Calculated properties

Calculations on ScTa2Fe (P4/mmm) with SevenNet-l3i5 (machine-learned potential) yield a formation energy of 0.01 eV/atom. With HSE06, we obtain for ordered Sn0.5Si0.5O2 (Cmmm) a calculated lowest direct bandgap of 4.269 eV. With revPBE, we obtain for PtRuNi2Si4 (Pm) a DOS near EF (about ±0.2 eV) of 0.349 states/eV per atom. With LDA, we obtain for InGaAlP3 (C2221) a calculated E_gap of 1.44 eV.